r2SCAN+rVV10 predicts that the Cd₂LaNaTe₂S₂(112̄6) surface (space group R3̄m) (remark: perhaps lowered by a distortion) has an E_surf of 0.56 J/m^2. r2SCAN+rVV10 gives the ordered Mg₀.₅Cd₀.₅As₂(131) surface (space group F222) (remark: may be polar) an E_surf of 0.72 J/m^2. DFT-r2SCAN gives the Cu₃TeS₂(010) surface (space group Imm2) an E_surf of 0.45 J/m^2. DFT-r2SCAN gives the Mo₂Si(312) surface (space group I4/mcm) an E_surf of 2.56 J/m^2.